| Formula | Case | Theory | Remark | Segregation energy from an interstitial site in bulk Cu (negative if bound) (most stable site) [eV] |
|---|---|---|---|---|
| O-doped Σ3 (112)[1$\bar{1}$0] symmetric tilt grain boundary of fcc Cu | one solute atom per 0.63 nm² | DFT-PBEsol | the same calculation in r2SCAN missed its lab check | -0.77 |